[ωB97M-V/SMD//B3LYP-D4] transition state in the aqueous oxidation of the Ge-Ge bond of GeH(GeH3)(OH)-GeH3 (a cluster model of germanium) by H2O2 with NH3, 3 further explicit waters, etchant at 1 mol/L, its parts already together, one-step oxidation; at this point: 2 Ge-O bonds form, Ge-Ge breaks, O-O breaks and H transfer: Ge-Ge Wiberg bond order (bond to the leaving group) = 0.64, intrinsic atomic orbital charge on the central Ge = 0.76 e, intrinsic atomic orbital charge on the leaving Ge = 0.12 e, Ge-O Wiberg bond order (forming bond) = 0.55
[ωB97M-V/SMD//B3LYP-D4] transition state in the aqueous oxidation of the Ge-Ge bond of Ge(GeH3)3-GeH3 (a cluster model of germanium) by ClO⁻, 3 further explicit waters, etchant at 1 mol/L, one-step oxidation; at this point: 2 Ge-O bonds form, Ge-Ge breaks and O-Cl breaks: Ge-Ge Wiberg bond order (bond to the leaving group) = 0.72, intrinsic atomic orbital charge on the central Ge = -0.08 e, intrinsic atomic orbital charge on the leaving Ge = 0.45 e, Ge-O Wiberg bond order (forming bond) = 0.17
[ωB97M-V/SMD//B3LYP-D4] the first intermediate in the aqueous cleavage of the Ge-Ge bond of Ge(GeH3)(OH)2-GeH3 (a cluster model of germanium) by HF2⁻, 1 further explicit water, etchant at 1 mol/L, associative path; at this point: adduct: Ge-Ge Wiberg bond order (bond to the leaving group) = 0.93, intrinsic atomic orbital charge on the central Ge = 0.96 e, intrinsic atomic orbital charge on the leaving Ge = 0.25 e, Ge-F Wiberg bond order (new bond) = 0.31
[ωB97M-V/SMD//B3LYP-D4] second intermediate in the aqueous cleavage of the Ge-Ge bond of Ge(OH)2F-GeH3 (a cluster model of germanium) by HF2⁻, 3 further explicit waters, etchant at 1 mol/L, associative path; at this point: adduct: Ge-Ge Wiberg bond order (bond to the leaving group) = 0.89, intrinsic atomic orbital charge on the central Ge = 1.43 e, intrinsic atomic orbital charge on the leaving Ge = 0.23 e